Computed values

With TPSS, we obtain for Mo2ZrSiC4 in #156 a D(E) averaged from about 0.2 eV below to about 0.2 eV above E_F of 0.337 states/eV per atom.
With vdW-DF3-opt1, we obtain for Hf3SSe4Te in P3m1 (-0.5% uniaxial strain along [11-20]) a D(E) averaged from about 0.2 eV below to about 0.2 eV above E_F of 0.188 states/eV per atom.